Simulation summary

Task: estimate the rev-vdW-DF2 with spin-orbit coupling result for double-layer MoSSe with AbA BcB stacking order and Se-terminated outer surfaces (planes Se, Mo, S, S, Mo, Se) (compressive normal stress of 2 GPa across the layers, letters run bottom to top, capital letters denote anions) (remark: not checked against measurements).
Answer: K-point splitting of the top two valence bands 111 meV and ⟨φ⟩_top − ⟨φ⟩_bottom (layer averages of the electrostatic potential at the atoms) -102.7 mV